DFT results

TiMoSe2Te2 (C2/m) | r2SCAN+D3(BJ) | electronic density of states near the Fermi level (within about 0.4 eV) 0.629 states/eV per atom
AlGeTe₃ (Cmc2₁, No. 36), two-dimensional crystal, 1 layer | HSE | work function Φ 5.29 eV
Sr₂NH (R3̄m, No. 166) | r²SCAN | heat of formation -0.77 eV per atom
Hf₄ZrTiN₆ (P1̄, No. 2), C(N) defect (next to 6 Hf), 1 in 12 | GAM | electronic density of states near the Fermi level (within about 0.4 eV) 0.342 states/eV per atom
Zr₃Ni₄Si₄ (Immm, No. 71), Hf(Zr) defect (12-fold site), 1 in 9 | r2SCAN+rVV10 | electronic density of states near the Fermi level (within about 0.4 eV) 0.370 states/eV per atom
UO3 (P212121), (100) surface, 13.0 Å film | r²SCAN | CBM depth below vacuum 5.20 eV
Ti₃Pd₄In₂(101̄0) surface (P3̄m1, No. 164), 3.8 Å film | HSE (remark: doubtful: it includes the strain energy of another functional's geometry) | γ_surf 1.51 J/m2
Ta3MoSi2 (Fmm2), (110) surface, 4.3 Å film | GGA-PBEsol (remark: doubtful) | work function Φ 4.07 eV
CdInPSe(112̄0) surface (R3m, No. 160), 4.2 Å film | HSE | E_vac − E_VBM 6.08 eV
Co₆Hf₂ZrSi₆ (C2/m, No. 12), Co(Si)[0] defect (site 1 of 3), 30-atom cell | SG4 | electronic density of states near the Fermi level (within about 0.4 eV) 0.618 states/eV per atom
Sc₂As (P6̄2m, No. 189), V(As)[0] defect (site 1 of 2), 27-atom cell, Sc-rich | PET-OMat-S (machine-learned potential) | defect formation enthalpy ΔH_f 0.83 eV
Ir3Ni (Pmmm), (110) surface, 8.7 Å film | TM (remark: doubtful: it includes the strain energy of another functional's geometry) | γ_surf 2.81 J/m2